DFT results

orthorhombic NiTeSe (Pmn2₁), on the lattice of PdTeSe by r2SCAN+SOC => N(E) within ~0.2 eV of E_F 0.616 states/eV per atom
monoclinic ScSbSe₃ (P2₁/m), -2% uniaxial strain along [100] by r2SCAN => calculated E_g 0.79 eV